First-principles data

Li2GeWO6 in R-3 by DFT-LDA -> theoretical smallest direct gap 2.976 eV
CdI2-type HfS$_2$, 2D sheet, 1-layer by PBE+D3(BJ) -> hole mass (harmonic mean over directions) 0.254 m_e